Ba₂ZrPdO₆ (Fm3̄m, no. 225) was studied in DFT-r2SCAN (remark: doubtful), where its hole mass (harmonic mean over directions) equals 2.603 m_e.
Within r²SCAN+rVV10, NaYbO₂ (R3̄m, no. 166) (remark: doubtful) is found to have a hole mass (harmonic mean over directions) of 0.971 m_e.